DFT results

compound & space group & theory & largest atomic magnetic moment [μB] & magnetisation μ0M [T] & min(E_non-FM) − EFM [meV per magnetic atom] \\
\hline
monoclinic La₄Tc₃O₁₀(OH)₄ & C2 & r2SCAN+rVV10 & 1.71 & 0.00 & -39 \\